Relaxed structures from a DFT study of Mn substituting for Si at the coincidence interface of tetragonal WSi2(110) with Si-terminated 3C-SiC(111)

They can include metastable forms and reference structures, such as a clean host or a free molecule. Learned potentials proposed many of the starting structures, and made any amorphous part.

A periodic cell (C36MnSi83W24, net moment 3 μB), relaxed in r2SCAN with the first 30 atoms held:
144
Lattice="9.0288 0 0 4.4595 7.8506 0 -0.4558 -0.2653 24.1476" pbc="T T T"
Si -0.055 -0.036 20.827
Si 7.448 2.585 20.827
Si 1.467 2.605 20.884
Si 4.468 2.589 20.877
Si 2.936 5.221 20.877
Si 5.922 5.197 20.877
Si 2.953 -0.04 21.004
Si 5.972 -0.029 20.993
Si 8.93 5.203 21.004
C 8.975 1.719 21.373
C 4.418 4.322 21.438
C 2.96 1.753 21.627
C 5.986 1.76 21.574
C 7.391 4.273 21.568
C 10.493 4.323 21.627
C 5.844 6.931 21.568
C 8.92 6.942 21.581
C 11.993 6.951 21.574
Si 8.912 1.683 23.246
Si 4.374 4.296 23.319
Si 4.36 1.635 23.593
W 6.633 2.965 23.634
Si 11.082 5.598 23.593
W 4.332 6.918 23.634
Si 2.108 0.339 23.692
Si 6.671 0.378 23.738
W 2.113 2.98 23.669
Si 8.842 4.28 23.692
Si 6.616 5.601 23.697
W 8.863 6.909 23.809
Si 1.432 -0.02 1.748
Si 5.957 2.608 1.728
Si 10.481 2.596 1.696
Si 3.676 3.89 1.693
Si 8.196 3.871 1.748
Si 3.688 6.507 1.728
W 3.709 1.281 1.803
W 8.225 1.283 1.812
W 5.932 5.204 1.782
W 10.452 5.208 1.803
Si 8.184 6.514 1.81
Si 10.441 7.828 1.81
Si 2.589 0.633 4.03
Si 7.113 0.637 4.036
Si 4.829 1.933 4.035
Si 9.342 1.934 4.042
W 2.564 3.244 4.04
W 7.077 3.245 4.041
Si 4.811 4.552 4.013
Si 9.335 4.555 4.03
Si 7.051 5.855 4.014
Si 11.571 5.861 4.035
W 4.794 7.167 4.041
W 9.313 7.172 4.058
W 5.958 5.22 6.246
Si 1.456 -0.02 6.308
Si 5.974 -0.026 6.328
W 3.707 1.276 6.297
W 8.22 1.282 6.299
Si 1.444 2.592 6.321
Si 5.948 2.61 6.333
Si 3.665 3.885 6.3
Si 8.207 3.893 6.308
W 10.446 5.211 6.297
Si 3.684 6.5 6.334
Si 8.197 6.523 6.31
W 7.109 3.222 8.535
Mn 4.744 4.514 8.486
Si 7.036 5.848 8.519
W 4.789 7.208 8.535
Si 2.585 0.628 8.612
Si 7.092 0.625 8.634
Si 4.811 1.942 8.624
Si 9.336 1.931 8.627
W 2.511 3.214 8.606
Si 9.328 4.556 8.612
Si 11.569 5.843 8.624
W 9.307 7.17 8.569
W 5.926 5.202 10.633
Si 1.447 -0.05 10.824
W 3.7 1.255 10.847
W 8.208 1.275 10.798
Si 5.954 2.626 10.809
Si 3.677 3.893 10.814
Si 8.176 3.902 10.824
W 10.423 5.216 10.847
Si 3.7 6.499 10.809
Si 8.167 6.507 10.829
Si 5.973 -0.025 11.035
Si 1.431 2.586 11.085
Si 5.94 5.207 13.167
Si -0.072 0.019 13.266
Si 3.034 0.049 13.29
Si 4.4 2.508 13.262
Si 7.488 2.542 13.265
Si 2.832 5.202 13.262
Si 9.048 5.228 13.29
Si 5.98 -0.024 13.37
Si 1.461 2.6 13.457
C 4.41 4.317 13.826
C 7.479 4.335 13.854
C 5.942 6.976 13.855
C 5.959 1.728 13.952
C 8.976 1.719 14.025
C 11.953 6.942 13.953
C 8.944 6.956 13.994
C 2.947 1.723 14.086
C 10.461 4.326 14.085
Si 5.958 1.721 15.839
Si 4.429 4.328 15.761
Si 7.466 4.338 15.79
Si 11.946 6.945 15.839
Si 5.938 6.964 15.79
Si 2.961 1.719 15.925
Si 8.973 1.718 15.897
Si 10.464 4.34 15.925
Si 8.939 6.953 15.867
C 5.945 3.475 16.428
C 4.436 6.067 16.428
C 1.454 0.833 16.513
C 4.473 0.836 16.53
C 7.458 0.836 16.484
C 2.96 3.473 16.513
C 8.95 3.467 16.513
C 7.434 6.077 16.475
C 10.444 6.091 16.53
Si 5.945 3.466 18.326
Si 4.429 6.072 18.326
Si 1.455 0.839 18.385
Si 4.465 0.828 18.415
Si 7.458 0.836 18.362
Si 2.954 3.47 18.375
Si 8.955 3.466 18.385
Si 7.437 6.079 18.388
Si 10.432 6.088 18.415
C -0.057 -0.042 18.961
C 1.455 2.597 19.004
C 4.455 2.578 19.004
C 7.442 2.586 18.961
C 2.92 5.215 19.004
C 5.932 5.203 18.99
C 2.946 -0.029 19.074
C 5.978 -0.025 19.081
C 8.937 5.191 19.074

A slab (C36MnSi83W24, net moment 10.9 μB), relaxed in r2SCAN with the first 30 atoms held:
144
Lattice="9.0288 0 0 4.4595 7.8506 0 0 0 34.72" pbc="T T F"
Si 7.448 2.585 14.011
Si 13.433 7.814 14.011
Si 4.469 2.589 14.061
Si 10.497 2.604 14.068
Si 5.922 5.197 14.061
Si 11.966 5.221 14.061
Si 8.931 5.202 14.188
Si 7.412 7.81 14.188
Si 10.431 7.822 14.177
C 8.975 1.719 14.557
C 4.418 4.321 14.622
C 2.96 1.752 14.811
C 5.986 1.759 14.758
C 7.391 4.272 14.752
C 10.493 4.323 14.811
C 5.844 6.931 14.752
C 8.92 6.942 14.765
C 11.994 6.95 14.758
Si 8.912 1.682 16.43
Si 4.374 4.296 16.503
Si 4.36 1.635 16.777
W 6.633 2.964 16.818
Si 11.082 5.598 16.777
W 4.332 6.918 16.818
Si 2.108 0.339 16.876
Si 6.671 0.378 16.922
W 2.113 2.98 16.853
Si 8.843 4.28 16.876
Si 6.616 5.601 16.881
W 8.863 6.908 16.993
Si 4.46 2.591 6.499
Si 7.47 2.597 6.518
Si 10.482 2.596 6.517
Si 5.953 5.215 6.506
Si 8.957 5.214 6.512
Si 11.962 5.213 6.499
Si 7.436 7.828 6.512
Si 10.44 7.827 6.509
Si 13.454 7.828 6.518
C 2.961 1.72 7.137
C 5.965 1.719 7.133
C 8.978 1.721 7.138
C 4.445 4.338 7.112
C 7.456 4.34 7.141
C 10.465 4.341 7.138
C 5.934 6.954 7.141
C 8.941 6.955 7.144
C 11.948 6.952 7.133
Si 2.961 1.718 9.036
Si 5.96 1.716 9.031
Si 8.976 1.72 9.037
Si 4.443 4.336 9.009
Si 7.454 4.341 9.039
Si 10.463 4.341 9.036
Si 11.942 6.95 9.031
Si 5.934 6.953 9.039
Si 8.938 6.953 9.043
C 5.944 3.464 9.648
C 4.426 6.073 9.648
C 1.459 0.847 9.666
C 4.462 0.839 9.685
C 7.467 0.841 9.654
C 2.947 3.466 9.653
C 8.963 3.465 9.666
C 7.441 6.082 9.688
C 10.44 6.081 9.685
Si 7.463 0.839 11.543
Si 2.946 3.465 11.542
Si 5.946 3.461 11.534
Si 4.424 6.075 11.534
Si 1.458 0.847 11.559
Si 4.459 0.829 11.589
Si 8.963 3.464 11.559
Si 7.442 6.082 11.593
Si 10.431 6.082 11.589
C 7.45 2.586 12.139
C 13.436 7.815 12.139
C 4.447 2.577 12.178
C 10.484 2.597 12.177
C 5.932 5.203 12.176
C 11.944 5.209 12.178
C 10.436 7.824 12.243
C 8.94 5.188 12.251
C 7.405 7.826 12.251
Si 10.025 2.333 19.028
Si 3.22 3.627 19.025
W 3.252 1.015 19.134
W 7.767 1.019 19.143
Si 5.5 2.345 19.058
Si 7.738 3.607 19.08
W 5.476 4.94 19.118
W 9.994 4.945 19.134
Si 7.724 6.249 19.144
Si 12.26 6.243 19.058
Si 5.434 7.566 19.08
Si 9.982 7.563 19.142
Si 2.13 0.371 21.36
Si 6.656 0.375 21.36
Si 4.365 1.672 21.364
Si 8.887 1.673 21.368
W 2.107 2.982 21.373
W 6.619 2.983 21.379
Si 4.357 4.291 21.357
Si 8.876 4.291 21.36
Si 6.585 5.589 21.36
Si 11.112 5.593 21.364
W 4.336 6.905 21.379
W 8.85 6.907 21.398
W 3.247 1.021 23.632
W 7.768 1.024 23.636
Si 5.499 2.33 23.64
Si 10.016 2.333 23.645
Si 3.221 3.633 23.645
Si 7.744 3.636 23.64
W 5.476 4.946 23.634
W 9.991 4.946 23.632
Si 7.724 6.254 23.641
Si 12.242 6.257 23.64
Si 5.457 7.564 23.64
Si 9.974 7.563 23.643
Si 2.117 0.383 25.945
Si 6.646 0.373 25.918
Si 4.366 1.673 25.928
W 2.114 2.991 25.879
W 6.614 2.989 25.878
Si 4.347 4.291 25.934
Si 8.877 4.281 25.945
Si 6.595 5.599 25.919
Si 11.109 5.6 25.928
W 4.335 6.905 25.878
W 8.851 6.912 25.872
Si 8.894 1.682 25.967
W 3.25 1.004 28.072
W 7.756 1.022 28.07
W 5.468 4.945 28.052
W 9.974 4.963 28.072
Si 5.516 2.36 28.196
Si 7.714 3.627 28.248
Si 7.73 6.261 28.177
Si 12.273 6.263 28.196
Si 5.432 7.548 28.248
Si 9.935 7.545 28.188
Si 3.154 3.598 28.275
Mn 9.994 2.324 28.468

A slab (C36MnSi83W24, net moment 10.9 μB), relaxed in r2SCAN with the first 30 atoms held:
144
Lattice="9.0288 0 0 4.4595 7.8506 0 0 0 34.72" pbc="T T F"
Si 7.448 2.585 14.011
Si 13.433 7.814 14.011
Si 4.469 2.589 14.061
Si 10.497 2.604 14.068
Si 5.922 5.197 14.061
Si 11.966 5.221 14.061
Si 8.931 5.202 14.188
Si 7.412 7.81 14.188
Si 10.431 7.822 14.177
C 8.975 1.719 14.557
C 4.418 4.321 14.622
C 2.96 1.752 14.811
C 5.986 1.759 14.758
C 7.391 4.272 14.752
C 10.493 4.323 14.811
C 5.844 6.931 14.752
C 8.92 6.942 14.765
C 11.994 6.95 14.758
Si 8.912 1.682 16.43
Si 4.374 4.296 16.503
Si 4.36 1.635 16.777
W 6.633 2.964 16.818
Si 11.082 5.598 16.777
W 4.332 6.918 16.818
Si 2.108 0.339 16.876
Si 6.671 0.378 16.922
W 2.113 2.98 16.853
Si 8.843 4.28 16.876
Si 6.616 5.601 16.881
W 8.863 6.908 16.993
Si 4.46 2.591 6.5
Si 7.47 2.596 6.518
Si 10.482 2.596 6.517
Si 5.953 5.215 6.506
Si 8.958 5.214 6.512
Si 11.963 5.213 6.499
Si 7.436 7.828 6.512
Si 10.441 7.826 6.509
Si 13.455 7.827 6.518
C 2.962 1.719 7.138
C 5.965 1.719 7.133
C 8.979 1.72 7.138
C 4.446 4.337 7.112
C 7.456 4.34 7.141
C 10.466 4.34 7.138
C 5.935 6.954 7.141
C 8.942 6.954 7.144
C 11.948 6.952 7.133
Si 2.961 1.717 9.036
Si 5.96 1.715 9.031
Si 8.976 1.719 9.037
Si 4.443 4.336 9.009
Si 7.455 4.34 9.039
Si 10.463 4.341 9.036
Si 11.943 6.949 9.031
Si 5.934 6.952 9.039
Si 8.938 6.952 9.043
C 5.945 3.463 9.648
C 4.426 6.072 9.648
C 1.459 0.846 9.666
C 4.463 0.838 9.685
C 7.467 0.841 9.654
C 2.947 3.465 9.653
C 8.964 3.465 9.666
C 7.442 6.081 9.689
C 10.44 6.081 9.685
Si 7.463 0.839 11.543
Si 2.947 3.465 11.542
Si 5.946 3.46 11.534
Si 4.424 6.075 11.534
Si 1.458 0.847 11.559
Si 4.459 0.829 11.589
Si 8.964 3.464 11.559
Si 7.442 6.081 11.593
Si 10.431 6.082 11.589
C 7.451 2.586 12.139
C 13.436 7.815 12.139
C 4.448 2.577 12.179
C 10.484 2.597 12.178
C 5.933 5.203 12.176
C 11.945 5.209 12.178
C 10.437 7.824 12.243
C 8.94 5.188 12.251
C 7.405 7.826 12.251
Si 10.026 2.331 19.028
Si 3.221 3.625 19.025
W 3.253 1.014 19.133
W 7.769 1.017 19.142
Si 5.502 2.343 19.058
Si 7.741 3.606 19.079
W 5.477 4.939 19.117
W 9.995 4.943 19.136
Si 7.725 6.247 19.144
Si 12.261 6.242 19.06
Si 5.435 7.564 19.079
Si 9.983 7.561 19.143
Si 2.129 0.364 21.359
Si 6.658 0.37 21.358
Si 4.37 1.669 21.354
Si 8.892 1.67 21.37
W 2.111 2.977 21.372
W 6.624 2.98 21.376
Si 4.361 4.289 21.353
Si 8.879 4.289 21.365
Si 6.591 5.587 21.362
Si 11.115 5.59 21.364
W 4.339 6.901 21.382
W 8.852 6.905 21.397
W 3.261 1.022 23.618
W 7.759 1.024 23.63
Si 5.506 2.328 23.635
Si 3.229 3.635 23.632
Si 7.747 3.632 23.637
W 5.481 4.928 23.63
W 9.997 4.94 23.637
Si 12.25 6.252 23.636
Si 9.982 7.555 23.643
Si 10.029 2.31 23.662
Si 7.719 6.266 23.669
Si 5.464 7.558 23.668
Si 6.648 0.37 25.932
Si 4.344 1.65 25.898
Si 8.897 1.653 25.929
W 2.109 3.023 25.886
W 6.616 2.973 25.89
Si 4.367 4.286 25.93
Si 8.868 4.284 25.928
Si 6.593 5.607 25.93
Si 11.121 5.595 25.923
W 4.318 6.891 25.899
W 8.892 6.88 25.886
Mn 2.101 0.346 25.968
W 3.255 1.017 28.056
W 7.758 1.022 28.066
W 5.482 4.929 28.066
W 9.998 4.941 28.058
Si 10.057 2.337 28.189
Si 5.547 2.351 28.203
Si 3.193 3.612 28.213
Si 7.719 3.614 28.235
Si 7.762 6.279 28.19
Si 12.279 6.269 28.23
Si 5.425 7.534 28.218
Si 9.94 7.531 28.213

A slab (C36MnSi83W24, net moment 7.7 μB), relaxed in r2SCAN with the first 30 atoms held:
144
Lattice="9.0288 0 0 4.4595 7.8506 0 0 0 34.72" pbc="T T F"
Si 7.448 2.585 14.011
Si 13.433 7.814 14.011
Si 4.469 2.589 14.061
Si 10.497 2.604 14.068
Si 5.922 5.197 14.061
Si 11.966 5.221 14.061
Si 8.931 5.202 14.188
Si 7.412 7.81 14.188
Si 10.431 7.822 14.177
C 8.975 1.719 14.557
C 4.418 4.321 14.622
C 2.96 1.752 14.811
C 5.986 1.759 14.758
C 7.391 4.272 14.752
C 10.493 4.323 14.811
C 5.844 6.931 14.752
C 8.92 6.942 14.765
C 11.994 6.95 14.758
Si 8.912 1.682 16.43
Si 4.374 4.296 16.503
Si 4.36 1.635 16.777
W 6.633 2.964 16.818
Si 11.082 5.598 16.777
W 4.332 6.918 16.818
Si 2.108 0.339 16.876
Si 6.671 0.378 16.922
W 2.113 2.98 16.853
Si 8.843 4.28 16.876
Si 6.616 5.601 16.881
W 8.863 6.908 16.993
Mn 3.199 3.616 4.558
Si 1.526 2.638 6.54
Si 4.444 2.597 6.461
Si 7.471 2.603 6.479
Si 5.915 5.193 6.537
Si 8.966 5.212 6.539
Si 11.961 5.197 6.461
Si 7.439 7.836 6.539
Si 10.443 7.829 6.486
Si 13.46 7.825 6.48
C 5.966 1.725 7.095
C 9.013 1.741 7.06
C 7.449 4.342 7.125
C 5.932 6.947 7.125
C 8.947 6.958 7.143
C 11.953 6.951 7.096
C 2.976 1.709 7.194
C 4.431 4.33 7.171
C 10.463 4.358 7.194
Si 5.958 1.721 9.007
Si 8.988 1.727 9.005
Si 4.435 4.331 9.033
Si 7.451 4.339 9.035
Si 5.931 6.95 9.035
Si 11.946 6.946 9.007
Si 8.943 6.955 9.045
Si 2.965 1.715 9.063
Si 10.463 4.346 9.063
C 7.474 0.846 9.617
C 5.945 3.461 9.65
C 4.424 6.075 9.65
C 1.454 0.844 9.664
C 4.473 0.839 9.69
C 2.942 3.462 9.681
C 8.959 3.463 9.664
C 7.442 6.082 9.682
C 10.446 6.089 9.69
Si 7.466 0.841 11.527
Si 5.947 3.458 11.534
Si 4.422 6.077 11.534
Si 1.454 0.846 11.558
Si 4.464 0.83 11.591
Si 2.945 3.464 11.555
Si 8.961 3.461 11.558
Si 7.442 6.081 11.59
Si 10.434 6.086 11.591
C 7.45 2.583 12.138
C 13.433 7.816 12.138
C 4.449 2.576 12.183
C 10.481 2.595 12.18
C 5.932 5.203 12.174
C 8.941 5.188 12.247
C 11.945 5.21 12.183
C 7.405 7.826 12.247
C 10.441 7.827 12.241
Si 10.026 2.33 19.028
Si 3.221 3.625 19.024
W 3.254 1.013 19.134
W 7.768 1.016 19.143
Si 5.502 2.343 19.059
Si 7.74 3.605 19.079
W 5.478 4.939 19.118
W 9.995 4.943 19.134
Si 7.726 6.247 19.143
Si 12.261 6.241 19.059
Si 5.435 7.564 19.079
Si 9.984 7.561 19.142
Si 2.132 0.367 21.361
Si 6.658 0.37 21.362
Si 4.368 1.668 21.364
Si 8.889 1.669 21.369
W 2.11 2.978 21.37
W 6.622 2.977 21.379
Si 4.359 4.287 21.355
Si 8.879 4.287 21.361
Si 6.59 5.586 21.36
Si 11.115 5.588 21.364
W 4.337 6.902 21.379
W 8.854 6.903 21.398
W 3.254 1.009 23.632
W 7.773 1.019 23.645
Si 5.501 2.324 23.637
Si 10.019 2.327 23.634
Si 3.224 3.627 23.645
Si 7.749 3.632 23.643
W 5.483 4.941 23.623
W 9.991 4.946 23.632
Si 7.731 6.25 23.645
Si 12.245 6.25 23.637
Si 5.464 7.559 23.643
Si 9.978 7.558 23.652
W 2.133 2.992 25.837
Si 6.659 0.371 25.945
Si 4.366 1.665 25.937
W 6.619 2.982 25.872
Si 4.351 4.282 25.907
Si 6.609 5.597 25.908
Si 11.111 5.588 25.937
W 4.341 6.897 25.872
W 8.855 6.904 25.887
Si 2.112 0.394 25.961
Si 8.905 1.678 25.967
Si 8.893 4.256 25.961
W 5.462 4.929 28.017
W 3.242 0.999 28.087
W 7.78 1.023 28.079
W 9.977 4.941 28.087
Si 5.513 2.366 28.193
Si 3.184 3.603 28.189
Si 7.678 3.646 28.226
Si 7.71 6.237 28.189
Si 12.287 6.24 28.193
Si 5.441 7.49 28.226
Si 9.956 7.545 28.183

A slab (C36MnSi83W24, net moment 9.7 μB), relaxed in r2SCAN with the first 30 atoms held:
144
Lattice="9.0288 0 0 4.4595 7.8506 0 0 0 34.72" pbc="T T F"
Si 7.448 2.585 14.011
Si 13.433 7.814 14.011
Si 4.469 2.589 14.061
Si 10.497 2.604 14.068
Si 5.922 5.197 14.061
Si 11.966 5.221 14.061
Si 8.931 5.202 14.188
Si 7.412 7.81 14.188
Si 10.431 7.822 14.177
C 8.975 1.719 14.557
C 4.418 4.321 14.622
C 2.96 1.752 14.811
C 5.986 1.759 14.758
C 7.391 4.272 14.752
C 10.493 4.323 14.811
C 5.844 6.931 14.752
C 8.92 6.942 14.765
C 11.994 6.95 14.758
Si 8.912 1.682 16.43
Si 4.374 4.296 16.503
Si 4.36 1.635 16.777
W 6.633 2.964 16.818
Si 11.082 5.598 16.777
W 4.332 6.918 16.818
Si 2.108 0.339 16.876
Si 6.671 0.378 16.922
W 2.113 2.98 16.853
Si 8.843 4.28 16.876
Si 6.616 5.601 16.881
W 8.863 6.908 16.993
Mn 2.94 1.704 4.665
Si 2.984 0.015 6.498
Si 1.491 2.582 6.498
Si 4.414 2.563 6.507
Si 7.473 2.596 6.516
Si 5.955 5.216 6.504
Si 8.962 5.215 6.514
Si 11.962 5.203 6.487
Si 10.433 7.829 6.498
Si 13.474 7.838 6.511
C 5.957 1.723 7.112
C 8.987 1.729 7.128
C 4.446 4.326 7.091
C 7.458 4.34 7.137
C 10.468 4.335 7.128
C 5.946 6.956 7.13
C 8.939 6.957 7.135
C 11.955 6.955 7.095
C 2.955 1.715 7.264
Si 5.955 1.716 9.024
Si 8.981 1.721 9.031
Si 4.441 4.33 9.002
Si 7.456 4.34 9.036
Si 10.466 4.337 9.03
Si 11.944 6.95 9.014
Si 5.939 6.955 9.033
Si 8.938 6.955 9.038
Si 2.959 1.716 9.091
C 7.467 0.841 9.64
C 5.945 3.463 9.642
C 4.426 6.072 9.633
C 1.45 0.841 9.686
C 4.47 0.834 9.704
C 2.948 3.473 9.672
C 8.966 3.466 9.664
C 7.443 6.081 9.686
C 10.443 6.082 9.673
Si 7.463 0.838 11.536
Si 5.945 3.46 11.531
Si 4.423 6.075 11.527
Si 1.454 0.844 11.567
Si 4.464 0.826 11.597
Si 2.947 3.47 11.55
Si 8.965 3.464 11.557
Si 7.443 6.082 11.591
Si 10.432 6.083 11.584
C 7.451 2.585 12.136
C 13.432 7.813 12.141
C 4.448 2.577 12.181
C 10.484 2.597 12.181
C 5.932 5.203 12.173
C 8.941 5.188 12.248
C 11.945 5.212 12.181
C 10.44 7.823 12.246
C 7.405 7.825 12.255
Si 10.026 2.33 19.028
Si 3.221 3.625 19.024
W 3.254 1.013 19.134
W 7.768 1.016 19.143
Si 5.502 2.343 19.059
Si 7.74 3.604 19.079
W 5.478 4.939 19.118
W 9.995 4.943 19.135
Si 7.726 6.247 19.143
Si 12.261 6.241 19.059
Si 5.435 7.564 19.079
Si 9.984 7.561 19.143
Si 2.132 0.366 21.361
Si 6.658 0.37 21.362
Si 4.368 1.668 21.364
Si 8.889 1.668 21.369
W 2.11 2.978 21.37
W 6.622 2.977 21.379
Si 4.359 4.287 21.355
Si 8.879 4.287 21.361
Si 6.59 5.585 21.36
Si 11.115 5.588 21.364
W 4.337 6.902 21.379
W 8.854 6.903 21.398
W 3.254 1.008 23.632
W 7.773 1.019 23.645
Si 5.501 2.323 23.638
Si 10.019 2.326 23.634
Si 3.224 3.626 23.645
Si 7.749 3.631 23.643
W 5.483 4.941 23.623
W 9.991 4.945 23.632
Si 7.731 6.249 23.645
Si 12.245 6.25 23.638
Si 5.464 7.559 23.643
Si 9.978 7.557 23.652
W 2.133 2.991 25.836
Si 6.659 0.37 25.945
Si 4.365 1.664 25.937
W 6.619 2.982 25.872
Si 4.351 4.282 25.907
Si 6.609 5.596 25.908
Si 11.11 5.588 25.937
W 4.34 6.896 25.872
W 8.855 6.904 25.887
Si 2.112 0.393 25.962
Si 8.905 1.678 25.967
Si 8.893 4.256 25.962
W 5.462 4.928 28.017
W 3.242 0.998 28.087
W 7.78 1.023 28.079
W 9.976 4.94 28.087
Si 5.513 2.366 28.193
Si 3.184 3.603 28.189
Si 7.678 3.646 28.226
Si 7.709 6.237 28.189
Si 12.287 6.239 28.193
Si 5.441 7.489 28.226
Si 9.956 7.545 28.183
